LC-ωPBE-D3(BJ)/SMD//B3LYP-D4 run on solution-phase reaction H2O + Si(OH)3(CH2SiH3) → SiH3(CH3) + Si(OH)4 (solvent: water), un-ionized molecules at 1 M in pure water, without explicit solvation (remark: checked against only a few measurements) finished: Gibbs energy of reaction at 25 °C = -89.5 kJ/mol
r²SCAN+rVV10 run on Sn_S point defect in suspended monolayer 2H-WS2 (remark: a lower bound, as the guest's own compounds aren't counted; not checked against measurements) finished: formation energy when neutral (W-rich, with Sn from α-Sn) = 2.20 eV, formation energy when neutral (S-rich, with Sn from α-Sn) = 3.48 eV
rev-vdW-DF2//r²SCAN+rVV10 run on methylated amorphous SiO2 (a model of SiOCH), with 2.8 Si-CH3 and 1.4 OH per nm², reaction GeH4 → GeH3* + H* (with the H going to the surface's O, opening one of the surface's Si-O bonds), 1.45 nm² cell (remark: not checked against measurements; one patch of a glass that a learned potential made; the slab may have a lower form) finished: reaction energy (from the separated reactants to the adsorbed products, with the surface annealed) = 0.33 eV
r²SCAN+rVV10 run on AlN (wurtzite), Nd content 33.3% of cation sites, no applied stress, one SQS realization with cell contents Al32Nd16N48 finished: volume per cation site = 26.16 Å³, c/a ratio = 1.585, mean internal parameter u = 0.3856
r²SCAN with semicore states run on amorphous In-Ga oxide (In:Ga = 1:5), O atom (bonded to 3 Ga at 1.85 to 1.98 Å) (the higher in coupling of 2 such), defect-free, quenched sample 1 (remark: such values missed their lab check; a learned potential made the glass) finished: quadrupole coupling C_Q of ¹⁷O = 5.88 MHz
r²SCAN+rVV10 run on clean (0001) surface of ruthenium, band of the C-C stretch of CH bonded to two C and Ru (the 2nd highest in wavenumber of 4 such; one mode per cell) at the reacting site after the step aniline → NHPh* + H* (aniline dissociates at a bond to H), lateral cell size 1.0 nm² (remark: not checked against measurements; the product may have lower forms) finished: infrared intensity (per cell, field normal to the surface) = 0.3 km/mol
optB88-vdW//rev-vdW-DF2 run on the reaction N2H4* → NH2NH* + H* on Hf/N-terminated HfN(100) (remark: not checked against measurements; the program warned about an electronic state) finished: reaction energy (each species adsorbed separately) = -0.89 eV
transition-state theory on r²SCAN+rVV10 (no better than guessing on published processes) run on adsorbate-free TiN(100) paired with non-crystalline SiO2 bearing 4.1 OH per square nanometre, initial uptake of MoCl5 after the inhibitor bis(dimethylamino)dimethylsilane (100 Pa; a layer with a one-molecule gap in each cell wherever it stays), P_prec = 10 Pa (remark: this method missed its lab check on sticking probabilities; first steps on ideal surfaces, not a film's selectivity; one patch of a glass that a learned potential made; the slab has a lower form; this approach missed its lab check on selectivity) finished: log10 of the uptake rate on TiN(100) over that on SiO2 (250 °C) = 4.9